gaseous InMe(SH) (name: methyl(sulfanyl)indium) was studied in binary-encounter-Bethe (BEB) theory on Hartree-Fock orbitals with an ωB97M-V threshold (remark: not checked against measurements), where its k_iz (Maxwellian, T_e = 2 eV) equals 7.5e-16 m³/s, its k_iz (Maxwellian, T_e = 3 eV) equals 4.4e-15 m³/s, its k_iz (Maxwellian, T_e = 5 eV) equals 2.2e-14 m³/s and its k_iz (Maxwellian, T_e = 10 eV) equals 9.5e-14 m³/s.

An O atom (bonded to 2 Ga and 1 Zn; 2.91 Å from the defect) at an O vacancy (charge 0; the missing O was bonded to 1 In, 1 Ga and 1 Zn; nearest metals Ga at 1.5 Å, Zn at 1.7 Å, In at 2.1 Å, Ga at 2.8 Å and Ga at 3.3 Å) in low-density amorphous InGaZnO4 (5.53 g/cm³) was studied in HSE06 on r²SCAN geometries (remark: such values missed their lab check; a learned potential made the glass), where its ¹⁷O quadrupole coupling C_Q (eQV_zz/h) equals 5.96 MHz.

Within BEEF-vdW on rescaled rev-vdW-DF2 geometries, gallium replacing one molybdenum atom 1.2 Å beneath the silicon-terminated (10-11) face of hexagonal MoSi2 (Ga relaxes off the site) (remark: the same calculation in rev-vdW-DF2 missed its lab check on pure metals) is found to have a ΔE_sub (Ga from GaH3(g) − 3/2 H2(g), Mo to Mo(s)) of 0.27 eV and a ΔE_seg (this site minus the equivalent site at 4.6 Å depth) of -2.36 eV.

Within RPBE on PBEsol geometries, substitutional Rh on the W site at the 1/2⟨111⟩ edge dislocation in tungsten [Im-3m, cubic] (Burgers vector 1/2⟨111⟩, line along ⟨112⟩, glide plane (110), one defect per 7.7 Å of line) (remark: the same calculation in r2SCAN missed its lab check) is found to have a defect–dislocation binding energy, positive for attraction of 1.42 eV.

Within rev-vdW-DF2, SiH2(NEt2)2 adsorbed on TiN(111), with a full layer of O in the places of the next N, and H on one O in three (coverage 0.62 per nm², reacted: SiC8H24N2 (with H2 from the surface, on O)) (remark: not checked against measurements; an idealized termination; other products may be lower) is found to have a reactive adsorption energy relative to the gas-phase molecule (negative = exothermic) of -1.94 eV.

CH3CH(CH3)CHC(CH3)CH3* dissociation to CH3C(CH3)CHC(CH3)CH3* + H* at the (0001) surface of ruthenium was studied in harmonic transition-state theory on RPBE//rev-vdW-DF2, where its log10 of the reverse rate coefficient in s⁻¹ per surface site at 300 °C, for unit coverages of the reacting species equals 7.3 and its log10 of the reactive sticking coefficient at 300 °C equals -13.1.

aqueous [SiO(C2H3NO2)(OH)2]²⁻ (tetrahedral, singlet, ligand bound by 1 O on N; ligand, in any protonation state: acetohydroxamate) was studied in ωB97M-V/SMD//B3LYP-D4 with no outer waters, where its highest occupied MO energy equals -8.337 eV, its LUMO energy (may be a diffuse state) equals 0.946 eV, its continuum solvation energy equals -892.8 kJ mol⁻¹ and its dipole moment (origin at the center of mass) equals 4.74 D.

gaseous SnMeEt⁺ (doublet, cation of: ethyl(methyl)tin) was studied in ωB97X-D3(BJ), where its zero-point energy correction equals 2.725 eV.

Within PBEsol, platinum dialuminide [Fm-3m, cubic] (fluorite-type structure, in tension along [100], other stresses relaxed) (remark: past the first instability in r2SCAN) is found to have a tensile stress (true) at 40% extension of 33.8 GPa, a tensile stress (true) at 42.5% extension of 35.2 GPa, a tensile stress (true) at 45% extension of 36.3 GPa, a tensile stress (true) at 47.5% extension of 37.2 GPa, a tensile stress (true) at 50% extension of 37.8 GPa and a tensile stress (true) at 52.5% extension of 38.1 GPa.

The point defect Cr_i in polar orthorhombic hafnium oxide [Pca21, orthorhombic] (with the pure elements as reservoirs) was studied in HSE06 (remark: a lower state may be missing; an unsure finite-size correction; a hybrid suits this metal reservoir poorly; not checked against measurements), where its formation energy at the VBM for charge state +5 equals -7.76 eV.

the reaction MoO2Cl2* + B* → MoO2Cl* + BCl* on the Mo(110) surface was studied in optB88-vdW//rev-vdW-DF2 (remark: this method puts whole depositions too far uphill), where its reaction energy with each species adsorbed separately equals 0.28 eV.

The reaction Si2H6(g) → SiH3* + SiH3* (dissociative adsorption) at the two atoms of one dimer (bare Si and bare Si) on otherwise H-covered Si(001)-2×1, with one Sn atom in the nearest like top site that isn't bonded to the site (2.36 nm² cell) was studied in transition-state theory on r²SCAN+rVV10 (remark: this method missed its lab check on barriers), where its log10(rate/s⁻¹) per free site from the gas at 1 Torr, 400 °C equals 1.4, its log10(rate/s⁻¹) per free site from the gas at 1 Torr, 600 °C equals 1.6, its log10(rate/s⁻¹) per free site from the gas at 1 Torr, 800 °C equals 1.8, its log10(rate/s⁻¹) per free site from the gas at 1 Torr, 1000 °C equals 1.9, its log10 k (s⁻¹) for barrier crossing from the adsorbed state, 400 °C equals 9.2 and its log10 k (s⁻¹) for barrier crossing from the adsorbed state, 600 °C equals 10.0.

The Mg_Si-C_Si complex in beta-silicon nitride (charge -2, C1 symmetry, local vibrational mode: the 3rd highest of 3 found about its light atoms, mostly of atoms other than the defect's C, in a phonon gap) was studied in RPBE at r²SCAN's lattice (remark: its lab check passed, but had no case like this; further local modes may be missing), where its mode frequency (harmonic) equals 782 cm-1.

Within transition-state theory on rev-vdW-DF2//r²SCAN+rVV10, the etch step (*Si)2(*SiF)SiF + HF(g) → (*Si)2SiF2 + *SiHF (HF breaking the Si-Si dimer bond; doped with As; As in place of a subsurface Si, two bonds from the site) on (100) silicon with a 2×1 dimer reconstruction and every dimer atom singly F-terminated (1.18 nm² cell) (remark: r2SCAN+rVV10 missed its lab check on barriers; a state is metallic, and so sensitive to the k-mesh; for very heavy doping, and the dopant's effect is uncertain by about 0.1 eV) is found to have a log10(r/s⁻¹) for barrier crossing per vacant site from the gas at 1 Torr and 25 °C of -15.4, a log10(r/s⁻¹) for barrier crossing per vacant site from the gas at 1 Torr and 250 °C of -7.4, a log10(r/s⁻¹) for barrier crossing per vacant site from the gas at 1 Torr and 600 °C of -3.1, a log₁₀ of the surface reaction rate constant k (s⁻¹) from the adsorbed state at 25 °C of -11.4, a log₁₀ of the surface reaction rate constant k (s⁻¹) from the adsorbed state at 250 °C of -1.2 and a log₁₀ of the surface reaction rate constant k (s⁻¹) from the adsorbed state at 600 °C of 4.3.

the gas-phase reaction Y(EtCp)3 + NH3 → Y(EtCp)2(NH2) + EtCpH was studied in r²SCAN-D4//PBE0-D3(BJ) (remark: not checked against measurements), where its enthalpy of reaction at 298 K equals 79.0 kJ mol⁻¹.

Si-F scission by OH⁻ (aq., SiH2(SiH3)-F cluster for post-halogen-etch Si) (3 further explicit waters, etchant at 1 mol/L, associative path) was studied in B3LYP-D4/C-PCM (remark: this method missed its lab check; rough, as its top isn't a saddle), where its free-energy increase ΔG at 25 °C between the two states identified by ωB97M-V as setting the barrier equals 36.0 kJ mol⁻¹.